Formula & Symmetry & Method & Result \\
\hline
IrPt6Cu & I4/mmm & DFT-r2SCAN & density of states at the Fermi level with spin-orbit coupling 0.92 per eV per atom; cohesive energy including spin-orbit coupling 5.16 eV atom⁻¹ \\
Li2GaAlTe4 & I-4 & r2SCAN+rVV10 & mean Li Bader volume 4.0 Å3; mean Ga Bader volume 17.8 Å3; mean Al Bader volume 8.3 Å3; mean Te Bader volume 50.6 Å3 \\